{"compound": "Ca3Sc4O9 (calcium scandium oxide)", "space_group": "R3, No. 146", "method": "RS-DDH", "theoretical lowest direct bandgap [eV]": 6.549}
{"compound": "intermetallic ScRhZn4", "space_group": "F-43m, No. 216", "system": "-1.2% axial strain in the [001] direction", "method": "r²SCAN", "theoretical lowest direct bandgap [eV]": 0.661}
{"compound": "YCd2SbO6", "space_group": "R3, No. 146", "method": "DD-RSH-CAM", "theoretical lowest direct bandgap [eV]": 4.779}
{"compound": "LuCdPO", "space_group": "R-3m, No. 166", "method": "GGA-PBEsol", "theoretical lowest direct bandgap [eV]": 0.501}
{"compound": "Ba4Ge2SeS7", "space_group": "P1", "method": "HSE", "theoretical lowest direct bandgap [eV]": 3.262}
{"compound": "RbGeP", "space_group": "R3m, No. 160", "method": "r2SCAN+D3(BJ)", "theoretical lowest direct bandgap [eV]": 1.187}
{"compound": "ZnTiIrGa", "space_group": "F-43m", "system": "on the lattice of MgTiIrGa", "method": "HSE03", "theoretical lowest direct bandgap [eV]": 0.903}
{"compound": "GaAl3AsSb3", "space_group": "P3m1, No. 156", "system": "+1.2% axial strain in the [0001] direction", "method": "revM06", "theoretical lowest direct bandgap [eV]": 1.652, "total energy per atom referenced to zero strain [meV per atom]": 0.793, "uniaxial normal stress (compression negative) [GPa]": 1.031}
{"compound": "InSbS3", "space_group": "Cmc21", "method": "DD-r2SCANH+SOC", "theoretical lowest direct bandgap [eV]": 1.865}
{"compound": "SnPbSi2O8", "space_group": "Cmmm, No. 65", "method": "LMBJ", "theoretical lowest direct bandgap [eV]": 2.575}
{"compound": "H4PbNCl3", "space_group": "R3, No. 146", "system": "under +2.25% shear between [1-100] and [0001]", "method": "r2SCAN+SOC", "theoretical lowest direct bandgap [eV]": 2.203}
{"compound": "Cu2HgSiS2Se2", "space_group": "Fmm2", "method": "DFT-LDA", "theoretical lowest direct bandgap [eV]": 0.288}